formula & symmetry & case & theory & remark & mean carrier speed at the Fermi energy [10⁵ m/s] \\
\hline
hexagonal close-packed Ir & - & at 15 GPa & WC & doubtful & 5.576 \\
LiAs & P63/mmc & - & DFT-PBE & - & 5.837 \\